Computed values

PET-MAD-S 1.6 (machine-learned potential) predicts that LaY2Cd (space group P4/mmm) (remark: without LO-TO splitting) has a maximum zone-center phonon frequency (no LO-TO splitting) of 126 cm^-1.
HSE06 gives Cd1 Cu1 Mg1 (space group P4/nmm) a density of states within about 0.2 eV of the Fermi energy of 0.200 states/eV per atom.